Computed values

We ran PBEsol+DMFT on PtCo3Ni (R3m) (-1.5% uniaxial strain along [010]) and found that its largest lasting moment of a d shell in the paramagnet is 1.028 μB, its largest instantaneous moment of a d shell is 1.709 μB and its mass enhancement of the quasiparticles is 2.461.
We ran PBEsol+DMFT on MnCo5Al4 (P4/mmm) (at 5 GPa) and found that its largest lasting moment of a d shell in the paramagnet is 3.165 μB and its largest instantaneous moment of a d shell is 3.405 μB.